DFT results

With MACE-MPA-0 (machine-learned potential), we obtain for Ag substituting for Pt (12-fold site) in Sc2Pt3CuSi4 in P-4m2 (1 in 12) a substitution energy of 2.02 eV.
With MS0, we obtain for the (110) facet of BaAu2Al3 in C2/m (12.5 Å slab) a density of states within about 0.2 eV of the Fermi level of 0.461 states/eV per atom.
With GGA-PBEsol, we obtain for the (010) surface of Sc3RhCo2Ge3 in Amm2 (5.5 Å film) a net magnetic moment of 0.16 μB per atom.
Calculations on a (100)-oriented slab of Ir4Al (≈9-Å-thick layer, film plane {310} in the underlying cubic frame, outermost Ir exchanged for Pt) with HSE12s yield a work function of 5.02 eV.
With OFR2, we obtain for Co2Sn3 in P63/mmc (remark: doubtful: it includes the strain energy of another functional's geometry) a formation energy of -0.02 eV per atom.
Calculations on Sb substituting for Fe in Li2FeSiO4 in Pmn21 (1 in 4) with HSE (remark: doubtful: it includes the strain energy of another functional's geometry) yield a substitution energy of 5.33 eV.
Calculations on a neutral Se-on-Nb antisite in NbNi2Te2Se in P-1 (36-atom cell, from the pure elements) with r²SCAN (remark: doubtful: it includes the strain energy of another functional's geometry) yield a formation energy of 3.23 eV.
Calculations on the (110) facet of Sc2InAlN4 in P4/mmm (8.9 Å slab) with HSE12 yield a calculated smallest direct gap of 1.827 eV.
Calculations on Sn substituting for Si (next to 2 Fe and 7 Zr) in Zr3Fe2Si3 in Cmcm (1 in 18) with HSE yield a density of states within about 0.4 eV of the Fermi level of 0.510 states/eV per atom.
With GGA-PBEsol, we obtain for the (100) facet of PdAu2Sn6 in C2/m (5.0 Å slab) a work function of 4.43 eV.
Calculations on ordered Cd0.5Zn0.5S in Pmc2_1 with DFT-LDA (remark: doubtful: it includes the strain energy of another functional's geometry) yield a formation energy of -0.78 eV per atom.
Calculations on a substitutional W impurity at the Mo site (W_{Mo}) in SnMoO4 in I4_1md (sublattice concentration 1/4) with GGA-PBEsol (remark: not the ground state) yield a substitution energy of -0.08 eV.
With GGA-PBEsol, we obtain for a neutral Mg vacancy (V_{Mg}) (site 2 of 2) in Mg3MnO4 in Cmmm (32-atom supercell) a calculated gap between filled and empty levels of 0.264 eV.
Calculations on a neutral Sn vacancy (V_{Sn}) in Y2MnSnO6 in R3 (40-atom supercell) with r²SCAN yield a mean outward shift of the defect site's first shell of neighbours of 0.258 Å and a largest shift of a host atom of 0.370 Å.
With GGA-PBEsol, we obtain for the (11-20) facet of Y2PdSe in R-3m (5.9 Å slab) a surface energy of 1.16 J/m².
With HSE, we obtain for a neutral S vacancy (V_{S}) in Be2Zn4SSe5 in P3m1 (48-atom supercell) a mean outward shift of the defect site's first shell of neighbours of -0.136 Å and a largest shift of a host atom of 0.898 Å.
With HSE, we obtain for Hf5TiN6 in P2/m a density of states within about 0.4 eV of the Fermi level of 0.279 states/eV per atom.
Calculations on Pd2P in Cmc21 with r²SCAN yield a formation energy of -0.45 eV per atom.
With r²SCAN, we obtain for YScZr6Cu4 in I4mm a formation energy of -0.10 eV per atom.
Calculations on a neutral Pd-on-Sc antisite (Pd_{Sc}) in MgScPdNi in F-43m (32-atom supercell) with r²SCAN yield a mean outward shift of the defect site's first shell of neighbours of -0.029 Å and a largest shift of a host atom of 0.069 Å.
With HSE, we obtain for Ag3PtAlGa in Pm (remark: doubtful: it includes the strain energy of another functional's geometry) an energy of mixing from Ag4AlGa and Pt4AlGa in the Pmc21 structure of -58.09 meV/atom.
With HSE12, we obtain for Ni5CuGe2 in Pbam a density of states within about 0.4 eV of the Fermi level of 0.279 states/eV per atom.
With rVV10, we obtain for the (110) facet of W5As4 in I4/m (20.3 Å slab) (remark: doubtful: it includes the strain energy of another functional's geometry) a surface energy of 1.14 J/m².
Calculations on a (101)-oriented slab of Au2In (approximately 9 Å thick, with Bi on the outermost In sites) with r²SCAN yield a calculated band gap of 0.00 eV.
Calculations on Li3UO4 in I4/mmm with GGA-PBEsol yield a calculated widest gap near the Fermi level of 2.087 eV and a calculated gap between filled and empty levels of 0.174 eV.
With MACE-MPA-0 (machine-learned potential), we obtain for a neutral Cr-on-Ti antisite (Cr_{Ti}) (site 4 of 4) in Ti4Cr2C3N3 in P3m1 (48-atom cell, μ_i = μ_i(pure element)) a formation energy of 1.65 eV.
Calculations on BaSbSe2F in P2_1/c with rVV10 yield a lowest optical phonon at the zone centre (negative if imaginary) of 28.45 cm⁻¹.
With r2SCAN+SOC, we obtain for a neutral Ge vacancy (site 6 of 6) in Sn3Ge7Si2 in C2 (36-atom cell, from the pure elements) (remark: doubtful: it includes the strain energy of another functional's geometry) a formation energy of 2.81 eV.
Calculations on TiMo3N4 in P6_3/mmc with HSE12s yield a density of states within about 0.4 eV of the Fermi level of 0.393 states/eV per atom.
Calculations on Mg4YAu5 in P4/mmm with AM05 yield a density of states within about 0.4 eV of the Fermi level of 0.389 states/eV per atom.
With r²SCAN, we obtain for S substituting for As (next to 4 Ga) in InGa2P2As in Pmm2 (1 in 4) a lattice constant a of 4.027 Å, a lattice constant b of 4.035 Å, a lattice constant c of 16.87 Å, a mean distance from the doped site to its 4 nearest neighbours of 2.456 Å and a change in volume per atom of 0.198 %.
Calculations on the (110) surface of ScVFe2 in P4/mmm (8.2 Å film) with r²SCAN (remark: doubtful: a missing or small moment may come from starting with too little spin, or none) yield a density of states within about 0.2 eV of the Fermi level of 0.771 states/eV per atom.